Calculations on the reaction MoO2Cl2 → MoO2Cl* + Cl* at a full inhibitor layer of aniline (bound by aniline → C6H6N* + ½ H2; 3.5 per nm²) on W(110) with a (2×1) overlayer of 0.5 ML O in threefold hollow sites (1.70 nm² periodic slab, gas held at 10 Pa) with transition-state theory on r²SCAN+rVV10 (remark: not checked against measurements; from a constrained structure, not a true saddle; the product can fall back, so it assumes a further step that takes 1 s; the top may be a constrained point on the way into the layer; with estimated vibrations) yield a log10(r_net / s⁻¹) per site at 250 °C, competing reactions neglected of -15.5, a log10(r_net / s⁻¹) per site at 400 °C, competing reactions neglected of -15.2 and a log10(r_net / s⁻¹) per site at 550 °C, competing reactions neglected of -14.9. Calculations on the reaction Ru(EtCp)2 → C14H17Ru* + H* (by C-H scission; Ru(EtCp)2 = bis(ethylcyclopentadienyl)ruthenium) at a full inhibitor layer of aniline (bound by aniline → C6H6N* + ½ H2; 4.3 per nm²) on bare NiAl(110) (0.92 nm² cell, gas at 10 Pa) with transition-state theory on r²SCAN+rVV10 (remark: not checked against measurements; from a constrained structure, not a true saddle; the final products' energy is unknown; with estimated vibrations) yield a log10(r_net / s⁻¹) per site at 150 °C, competing reactions neglected of -37.1, a log10(r_net / s⁻¹) per site at 250 °C, competing reactions neglected of -30.1 and a log10(r_net / s⁻¹) per site at 350 °C, competing reactions neglected of -25.3. Calculations on the reaction [C4H11O3Si]* + HfCl4 → Cl* + [C4H11O3Si]HfCl3* at a full inhibitor layer of butyltrihydroxysilane (bound by Si(nBu)(OH)3 → SiC4H11O3* + ½ H2; 5.1 per nm²), less one molecule per cell, on bare Ru(0001) (1.57 nm² cell, gas at 10 Pa) with transition-state theory on rev-vdW-DF2//r²SCAN+rVV10 (remark: not checked against measurements; a higher saddle may lie on the way; from a constrained structure, not a true saddle; the reference layer relaxed to a lower form; the top may be a constrained point on the way into the layer; with estimated vibrations) yield a decadic logarithm of the rate coefficient in s⁻¹ for reaction out of the adsorbed state at 250 °C of 4.2. Calculations on the reaction O-[C3H9Si]* + HfCp(OMe)3 → O-Hf(C5H5)(OMe)2* + [C3H9Si]OMe (HfCp(OMe)3 = (cyclopentadienyl)trimethoxohafnium) at a full inhibitor layer of (dimethylamino)trimethylsilane (bound by SiMe3(NMe2) + H* → SiC3H9* + C2H7N; 2.5 per nm²), less one molecule per cell, on amorphous HfO2 film surface with an areal OH density of 6.7/nm² (1.19 nm² supercell) with r²SCAN+rVV10 (remark: not checked against measurements; one patch of a glass that a learned potential made) yield a ΔE, separated reactants → adsorbed products of -1.27 eV and an energy of the separated products relative to the separated reactants of -1.23 eV. Calculations on the reaction Si(OH)(OtBu)3 → Si(OtBu)3* + OH* (Si(OH)(OtBu)3 = tris(tert-butoxy)(hydroxy)silane) at a full inhibitor layer of butanethiol (bound by BuSH → C4H9S* + ½ H2; 5.9 per nm²) on bare Mo(110) (1.54 nm² cell, gas at 10 Pa) with transition-state theory on r²SCAN+rVV10 (remark: not checked against measurements; a structure isn't fully relaxed; a surface atom is drawn up, over an unknown barrier; from a constrained structure, not a true saddle; with estimated vibrations) yield a lg(A/s⁻¹) for the forward reaction of the adsorbed reactant, T = 250 °C of 12.2 and a decadic logarithm of the rate coefficient in s⁻¹ for reaction out of the adsorbed state at 250 °C of -78.4. Calculations on the reaction [C8H17O3P]H* + HfCp(NMe2)3 → [C8H17O3P]Hf(C5H5)(NMe2)2* + HNMe2 (HfCp(NMe2)3 = (cyclopentadienyl)tris(dimethylamido)hafnium) at a full inhibitor layer of octylphosphonic acid (bound by OctPO3H2 + NH2* → PC8H18O3* + NH3; 4.3 per nm²), less one molecule per cell, on amorphous Si3N4 surface with 4.3 NH2 nm⁻² and 4.3 NH nm⁻² (1.16 nm² periodic slab, gas held at 10 Pa) with transition-state theory on r²SCAN+rVV10 (remark: not checked against measurements; its edge-sharing tetrahedra may be unusually reactive; one patch of a glass that a learned potential made; the reference layer relaxed to a lower form; the slab has a lower form; with estimated vibrations) yield a log10 of the rate coefficient for desorption of the gaseous product in s⁻¹ at 250 °C of 11.3 and a log10 of the reaction probability at 250 °C of -19.4. With r²SCAN+rVV10, we obtain for AsH3 adsorbed on 2×1-reconstructed Ge(100) with both atoms of each dimer terminated by one H apiece (1.28 nm² supercell) a nearest-neighbor distance from the molecule's As to surface H of 2.96 Å. Calculations on MoCl5 adsorbed on a full inhibitor layer of pentanenitrile (bound by BuCN → C5H8N* + ½ H2; 2.8 per nm²), less one molecule per cell, on TiN (100), bare (1.78 nm² supercell) with transition-state theory on r²SCAN+rVV10 (remark: not checked against measurements; its electronic state is in doubt; with estimated vibrations) yield an Arrhenius desorption activation energy of the intact molecule at 400 °C of 5.53 eV, a log10 of the prefactor of molecular desorption in s⁻¹ at 400 °C of 19.3, a log10[k_des,mol (s⁻¹)] at 250 °C of -34.1, a log10[k_des,mol (s⁻¹)] at 400 °C of -22.2 and a log10[k_des,mol (s⁻¹)] at 550 °C of -14.6. Calculations on the reaction O-H* + MoO2Cl2 → O-MoO2Cl* + HCl at a full inhibitor layer of (dimethylamino)dimethyl(octyl)silane (bound by SiMe2(nOct)(NMe2) + H* → SiC10H23* + C2H7N; 2.7 per nm²) on amorphous Al2O3 film surface with an areal OH density of 7.2/nm² (1.11 nm² supercell) with HSE06-D3(BJ)//r²SCAN+rVV10 (remark: not checked against measurements; an unconfirmed saddle; one patch of a glass that a learned potential made; the slab has a lower form) yield a transition-state energy referenced to the reactants at infinite separation of 0.64 eV and a surface reaction barrier starting from the adsorbed state of 1.41 eV. Calculations on the reaction [C2F3O2]* + HfCp(NMe2)3 → NMe2* + [C2F3O2]Hf(C5H5)(NMe2)2 (HfCp(NMe2)3 = (cyclopentadienyl)tris(dimethylamido)hafnium) at a full inhibitor layer of CF3COOH (bound by CF3COOH + OH* → C2O2F3* + H2O; 3.4 per nm²), less one molecule per cell, on amorphous SiO2 film surface with an areal OH density of 4.1/nm² (1.45 nm² periodic slab, gas held at 10 Pa) with transition-state theory on optB88-vdW//r²SCAN+rVV10 (remark: not checked against measurements; one patch of a glass that a learned potential made; the slab has a lower form; with estimated vibrations) yield a log10(r_net / s⁻¹) per site at 150 °C, competing reactions neglected of -10.0, a log10(r_net / s⁻¹) per site at 250 °C, competing reactions neglected of -8.8 and a log10(r_net / s⁻¹) per site at 350 °C, competing reactions neglected of -8.0. Calculations on Si3H8 adsorbed on 2×1-reconstructed Si(100) with both atoms of each dimer terminated by one Cl apiece (1.18 nm² periodic slab, gas held at 10 Pa) with transition-state theory on ωB97M-V//r²SCAN+rVV10 (remark: not checked against measurements) yield a log10 of the equilibrium fractional coverage of the molecular (non-dissociated) precursor state at 250 °C, ignoring its reactions of -9.2. With RPBE//r²SCAN+rVV10, we obtain for the reaction C4H7O2* + H2O → nPrCOOH + OH* at a full inhibitor layer of butanoic acid (bound by nPrCOOH → C4H7O2* + ½ H2; 6.1 per nm²) on bare (111) face of copper (1.48 nm² supercell) (remark: r2SCAN+rVV10 missed its lab check on layers' densities and losses; a higher saddle may lie on the way; a lower path may exist; includes a rearrangement of the surface) a surface reaction barrier starting from the adsorbed state of 0.71 eV. With optB88-vdW//r²SCAN+rVV10, we obtain for the reaction Ru(EtCp)(dmpd) → C14H19Ru* + H* (by C-H scission; Ru(EtCp)(dmpd) = (2,4-dimethylpentadienyl)(ethylcyclopentadienyl)ruthenium) on clean (001) surface of C54-TiSi2 (1.57 nm² supercell) (remark: not checked against measurements; other bonds change too; the slab has a lower form) an E(adsorbed products) − E(separated reactants), with the surface annealed of -3.49 eV. With transition-state theory on optB88-vdW//r²SCAN+rVV10, we obtain for the reaction O-H* + Hf(NMe2)4 → O-Hf(NMe2)3* + HNMe2 (Hf(NMe2)4 = tetrakis(dimethylamido)hafnium) at a full inhibitor layer of bis(dimethylamino)dimethylsilane (bound by SiMe2(NMe2)2 + H* → SiC4H12N* + C2H7N; 1.9 per nm²), less one molecule per cell, on disordered RuO2 on Ru(0001) with an OH density of 3.8 nm⁻² (ruthenium native-oxide model) (1.57 nm² periodic slab, gas held at 10 Pa) (remark: not checked against measurements; from a constrained structure, not a true saddle; its electronic state is in doubt; one patch of a glass that a learned potential made; the products lie above the transition state; with estimated vibrations) a log10 of the reaction probability at 250 °C of 0.0. Calculations on the reaction Hf(NMe2)4 → C8H23HfN4* + H* (by C-H scission, on the surface's metal atoms; Hf(NMe2)4 = tetrakis(dimethylamido)hafnium) at a full inhibitor layer of ethanol (bound by EtOH → C2H5O* + ½ H2; 7.8 per nm²) on distorted cubic TaN(100), bare (1.54 nm² supercell) with optB88-vdW//r²SCAN+rVV10 (remark: not checked against measurements; from a constrained structure, not a true saddle; its electronic state is in doubt; the ideal slab's distortion is peculiar to this cell) yield a transition-state energy referenced to the reactants at infinite separation of 4.32 eV, a surface reaction barrier starting from the adsorbed state of 5.10 eV and a ΔE‡ shift of the TS level by the inhibitor (inhibited − uninhibited, best site on each) of 7.27 eV. With transition-state theory on HSE06-D3(BJ)//r²SCAN+rVV10, we obtain for H2O adsorbed on a full inhibitor layer of butanethiol (bound by BuSH + OH* → C4H9S* + H2O; 4.1 per nm²) on amorphous MoO3 with 4.1 OH per nm² (a model of molybdenum's native oxide) (1.46 nm² cell) (remark: r2SCAN+rVV10 missed its lab check on layers' densities and losses; one patch of a glass that a learned potential made) an Arrhenius desorption activation energy of the intact molecule at 250 °C of 0.66 eV, a log10[k_des,mol (s⁻¹)] at 150 °C of 7.9, a log10[k_des,mol (s⁻¹)] at 250 °C of 9.4, a log10[k_des,mol (s⁻¹)] at 350 °C of 10.4 and a log10[k_des,mol (s⁻¹)] at 450 °C of 11.1.